According to r2SCAN ΔSCF on r2SCAN+rVV10 geometries, a surface Al atom (bonded to 6 Ni and 4 Al, and to C of the adsorbate; 0.1 Å above the adsorbate-free surface's top heavy atom; one of 2 alike) beside intact adsorbed thiophene on clean NiAl(110) surface (1.08 nm⁻² coverage) (remark: its lab check passed, but had no case like this; its calibration, in a metal, may not carry over) has an E_B(Al 2p3/2) (E_F = 0, calibrated to one experimental line) of 72.48 eV.

According to HSE06 ΔSCF on r2SCAN+rVV10 geometries, an Al atom (in C2H6Al; bonded to 2 C, and to 2 F of the surface) of reacted AlMe3 (split into C2H6AlF (with F from the slab, on F) and CH3 (on Si)) on F–Si(100)(2×1) with one Si–F bond per dimer atom (0.85 nm⁻² coverage) (remark: its lab check passed, but had no case like this; its calibration, in a metal, may not carry over; other products may be lower) has an Al 2p3/2 binding energy (referenced to the vacuum level of the adsorbate-free surface, calibrated to one measured line) of 79.70 eV.